{"formula": "Mg6PdIn3", "sg": "P21/m, #11", "xc": "r²SCAN", "number of 4d electrons per palladium atom in filled states": 9.7, "Pd 4d-band center vs. EF (occupied states) [eV]": -3.35, "number of 5s electrons per indium atom in filled states": 1.5, "In 5s-band center vs. EF (occupied states) [eV]": -5.44, "number of 5p electrons per indium atom in filled states": 2.9, "In 5p-band center vs. EF (occupied states) [eV]": -2.91}